Calculated properties

Calculations on an O atom (bonded to 2 In, 1 Ga and 1 Zn; 3.01 Å from the defect) at an O vacancy (charge 0; the missing O was bonded to 2 In and 1 Ga; nearest metals In at 1.7 Å, In at 2.1 Å, Ga at 2.4 Å, Ga at 3.1 Å and Ga at 3.4 Å) in InGaZnO₄ (amorphous, quench rate = 270 K/ps) with DFT (r2SCAN) (remark: not checked against measurements; a learned potential made the glass; the structure isn't a minimum in HSE06; with the core hole its sign may differ) yield an initial-state ΔBE(O 1s) vs. the O mean in the defect-free film of -0.22 eV and an O 1s binding energy shift in the initial-state approximation, relative to the same atom without the defect of 0.10 eV.
With DFT (r2SCAN), we obtain for an O atom (bonded to 1 In, 1 Ga and 1 Zn; 3.48 Å from the defect) at interstitial H (charge -1; as a hydroxyl; nearest metals Zn at 2.5 Å, Ga at 2.5 Å, In at 2.8 Å, Zn at 2.8 Å and In at 3.0 Å) in amorphous indium gallium zinc oxide with an atomic ratio of In:Ga:Zn = 2:2:1 (remark: not checked against measurements; a learned potential made the glass; metals trap two of the electrons, and in HSE06 such forms are almost never as stable as charge +1; without the cell's charged background, about 0.2 eV higher per unit of positive charge; with the core hole its sign may differ) an initial-state ΔBE(O 1s) vs. the O mean in the defect-free film of -0.25 eV and an O 1s binding energy shift in the initial-state approximation, relative to the same atom without the defect of -0.04 eV.
Calculations on an O atom (bonded to 1 In, 1 Ga and 1 Zn; 2.93 Å from the defect) at interstitial H (charge -1; as H on metal; nearest metals Ga at 1.7 Å, Ga at 1.7 Å, Ga at 2.8 Å, Ga at 3.1 Å and Zn at 3.3 Å) in amorphous In-Ga-Zn oxide (In:Ga:Zn = 2:1:1) with DFT (r2SCAN) (remark: not checked against measurements; a learned potential made the glass; usually not the lowest form at this charge; without the cell's charged background, about 0.2 eV higher per unit of positive charge; with the core hole its sign may differ) yield an initial-state ΔBE(O 1s) vs. the O mean in the defect-free film of 0.31 eV and an O 1s binding energy shift in the initial-state approximation, relative to the same atom without the defect of -0.08 eV.
Calculations on an O atom (bonded to 2 In and 1 Ga; 3.17 Å from the defect) at an O vacancy (charge 0; the missing O was bonded to 1 In, 1 Ga and 2 Zn; nearest metals Zn at 1.8 Å, Ga at 2.1 Å, In at 2.5 Å, Zn at 2.6 Å and Zn at 2.9 Å) in amorphous indium gallium zinc oxide with an atomic ratio of In:Ga:Zn = 1:1:2 with DFT (r2SCAN) (remark: not checked against measurements; a learned potential made the glass; with the core hole its sign may differ) yield an initial-state ΔBE(O 1s) vs. the O mean in the defect-free film of -0.77 eV and an O 1s binding energy shift in the initial-state approximation, relative to the same atom without the defect of 0.30 eV.
Calculations on an O atom (bonded to 3 In and 1 Zn; 3.16 Å from the defect) at an O vacancy (charge +2; the missing O was bonded to 2 In and 1 Zn; nearest metals In at 2.6 Å, In at 2.6 Å, Zn at 2.9 Å, Ga at 3.1 Å and In at 3.5 Å) in amorphous indium gallium zinc oxide with an atomic ratio of In:Ga:Zn = 3:1:1 with DFT (r2SCAN) (remark: not checked against measurements; a learned potential made the glass; includes a lasting rearrangement of the glass; without the cell's charged background, about 0.2 eV higher per unit of positive charge; with the core hole its sign may differ) yield an initial-state ΔBE(O 1s) vs. the O mean in the defect-free film of 0.34 eV and an O 1s binding energy shift in the initial-state approximation, relative to the same atom without the defect of -0.03 eV.
Calculations on an O atom (bonded to 3 In; 2.96 Å from the defect) at an O vacancy holding one H (charge -1; as H on metal; the missing O was bonded to 3 In; nearest metals In at 2.1 Å, In at 2.2 Å, In at 2.4 Å, Ga at 2.9 Å and In at 3.5 Å) in amorphous indium gallium zinc oxide with an atomic ratio of In:Ga:Zn = 10:1:1 with DFT (r2SCAN) (remark: not checked against measurements; a learned potential made the glass; it may ionize in a larger cell; metals trap two of the electrons, and in HSE06 such forms are almost never as stable as charge +1; includes a lasting rearrangement of the glass; without the cell's charged background, about 0.2 eV higher per unit of positive charge; with the core hole its sign may differ) yield an initial-state ΔBE(O 1s) vs. the O mean in the defect-free film of -0.03 eV and an O 1s binding energy shift in the initial-state approximation, relative to the same atom without the defect of -0.04 eV.
With DFT (r2SCAN), we obtain for an O atom (of a hydroxyl; neighbours Zn at 2.04 Å (which has 4 O), In at 2.21 Å (6 O), In at 2.25 Å (6 O); H at 1.008 Å; 1.01 Å from the defect) at interstitial H (charge +1; as a hydroxyl; nearest metals In at 2.3 Å, Zn at 2.5 Å, In at 2.6 Å, In at 2.6 Å and In at 2.9 Å) in indium zinc oxide (amorphous, 1 In per 1 Zn) (remark: not checked against measurements; a learned potential made the glass; without the cell's charged background, about 0.2 eV higher per unit of positive charge; with the core hole its sign may differ) an initial-state ΔBE(O 1s) vs. the O mean in the defect-free film of 0.94 eV and an O 1s binding energy shift in the initial-state approximation, relative to the same atom without the defect of 1.18 eV.
Calculations on an O atom (bonded to 2 In and 2 Zn; 3.09 Å from the defect) at an O vacancy holding two H (charge +2; as one H on metal and a hydroxyl; the missing O was bonded to 2 In and 2 Zn; nearest metals In at 2.0 Å, Zn at 2.1 Å, In at 2.7 Å, Zn at 3.3 Å and Zn at 3.4 Å) in indium zinc oxide (amorphous, 2 In per 1 Zn) with DFT (r2SCAN) (remark: not checked against measurements; a learned potential made the glass; without the cell's charged background, about 0.2 eV higher per unit of positive charge; with the core hole its sign may differ) yield an initial-state ΔBE(O 1s) vs. the O mean in the defect-free film of 0.18 eV and an O 1s binding energy shift in the initial-state approximation, relative to the same atom without the defect of -0.09 eV.
Calculations on an O atom (bonded to 3 Ga; 3.71 Å from the defect) at an O vacancy (charge +2; the missing O was bonded to 4 In; nearest metals In at 2.4 Å, In at 2.6 Å, In at 2.6 Å, In at 2.7 Å and Ga at 3.8 Å) in amorphous In-Ga-Zn oxide (In:Ga:Zn = 3:2:1) with DFT (r2SCAN) (remark: not checked against measurements; a learned potential made the glass; without the cell's charged background, about 0.2 eV higher per unit of positive charge; with the core hole its sign may differ) yield an initial-state ΔBE(O 1s) vs. the O mean in the defect-free film of 0.38 eV and an O 1s binding energy shift in the initial-state approximation, relative to the same atom without the defect of -0.07 eV.
Calculations on an O atom (bonded to 1 In and 2 Ga; 2.70 Å from the defect) at an O vacancy holding one H (charge -1; as H on metal; the missing O was bonded to 3 In and 1 Ga; nearest metals Ga at 2.3 Å, In at 2.3 Å, In at 2.4 Å, In at 2.5 Å and Zn at 3.1 Å) in amorphous In-Ga-Zn oxide (In:Ga:Zn = 1:2:1) with DFT (r2SCAN) (remark: not checked against measurements; a learned potential made the glass; it may ionize in a larger cell; metals trap two of the electrons, and in HSE06 such forms are almost never as stable as charge +1; includes a lasting rearrangement of the glass; without the cell's charged background, about 0.2 eV higher per unit of positive charge; with the core hole its sign may differ) yield an initial-state ΔBE(O 1s) vs. the O mean in the defect-free film of 0.20 eV and an O 1s binding energy shift in the initial-state approximation, relative to the same atom without the defect of -0.03 eV.
With DFT (r2SCAN), we obtain for an O atom (bonded to 1 Ga and 3 Zn; 3.68 Å from the defect) at an O vacancy holding two H (charge +2; as one H on metal and a hydroxyl; the missing O was bonded to 1 Ga and 2 Zn; nearest metals Ga at 1.8 Å, Zn at 1.9 Å, Zn at 2.9 Å, Ga at 3.3 Å and Zn at 3.4 Å) in amorphous indium gallium zinc oxide with an atomic ratio of In:Ga:Zn = 1:1:4 (remark: not checked against measurements; a learned potential made the glass; without the cell's charged background, about 0.2 eV higher per unit of positive charge; with the core hole its sign may differ) an initial-state ΔBE(O 1s) vs. the O mean in the defect-free film of 0.48 eV and an O 1s binding energy shift in the initial-state approximation, relative to the same atom without the defect of 0.06 eV.
With DFT (r2SCAN), we obtain for an O atom (bonded to 2 Ga and 1 Zn; 3.51 Å from the defect) at interstitial H (charge +1; as a hydroxyl; nearest metals Ga at 2.4 Å, Zn at 2.5 Å, Ga at 2.9 Å, In at 3.0 Å and In at 3.0 Å) in amorphous In-Ga-Zn oxide (In:Ga:Zn = 1:3:2) (remark: not checked against measurements; a learned potential made the glass; without the cell's charged background, about 0.2 eV higher per unit of positive charge; with the core hole its sign may differ) an initial-state ΔBE(O 1s) vs. the O mean in the defect-free film of 0.22 eV and an O 1s binding energy shift in the initial-state approximation, relative to the same atom without the defect of 0.05 eV.
With DFT (r2SCAN), we obtain for an O atom (neighbours Zn at 2.05 Å (which has 4 O), In at 2.08 Å (5 O), In at 2.17 Å (6 O), In at 2.18 Å (6 O)) in amorphous indium gallium zinc oxide with an atomic ratio of In:Ga:Zn = 5:1:6 (defect-free, quenched sample 1) (remark: not checked against measurements; a learned potential made the glass) an initial-state ΔBE(O 1s) vs. the O mean in the defect-free film of 0.00 eV.
Calculations on an O atom (bonded to 3 Ga; 2.84 Å from the defect) at interstitial H (charge -1; as a hydroxyl; nearest metals Ga at 2.2 Å, Ga at 2.7 Å, Ga at 3.0 Å, Ga at 3.2 Å and Ga at 3.3 Å) in amorphous form of Ga₂O₃ with DFT (r2SCAN) (remark: not checked against measurements; a learned potential made the glass; metals trap two of the electrons, and in HSE06 such forms are almost never as stable as charge +1; includes a lasting rearrangement of the glass; without the cell's charged background, about 0.2 eV higher per unit of positive charge; with the core hole its sign may differ) yield an initial-state ΔBE(O 1s) vs. the O mean in the defect-free film of -0.27 eV and an O 1s binding energy shift in the initial-state approximation, relative to the same atom without the defect of 0.02 eV.
Calculations on an O atom (bonded to 3 In; 2.87 Å from the defect) at an O vacancy (charge +2; the missing O was bonded to 3 In; nearest metals In at 2.2 Å, In at 2.4 Å, In at 2.6 Å, In at 3.2 Å and In at 3.6 Å) in amorphous form of In₂O₃ with DFT (r2SCAN) (remark: not checked against measurements; a learned potential made the glass; without the cell's charged background, about 0.2 eV higher per unit of positive charge; with the core hole its sign may differ) yield an initial-state ΔBE(O 1s) vs. the O mean in the defect-free film of -0.12 eV and an O 1s binding energy shift in the initial-state approximation, relative to the same atom without the defect of 0.02 eV.
Calculations on an O atom (bonded to 2 In and 2 Zn; to 3 In and 1 Zn without the defect; 2.55 Å from the defect) at interstitial H (charge -1; as H on metal; nearest metals In at 1.8 Å, In at 2.1 Å, Zn at 2.6 Å, Ga at 3.1 Å and In at 3.2 Å) in amorphous indium gallium zinc oxide with an atomic ratio of In:Ga:Zn = 3:1:2 with DFT (r2SCAN) (remark: not checked against measurements; a learned potential made the glass; usually not the lowest form at this charge; without the cell's charged background, about 0.2 eV higher per unit of positive charge; with the core hole its sign may differ) yield an initial-state ΔBE(O 1s) vs. the O mean in the defect-free film of -0.07 eV and an O 1s binding energy shift in the initial-state approximation, relative to the same atom without the defect of 0.03 eV.